{"compound": "orthorhombic Nb5Ir", "space_group": "Cmmm", "method": "HSE06 hybrid DFT", "lowest zone-centre optic mode frequency (negative when imaginary) [cm⁻¹]": 105.2}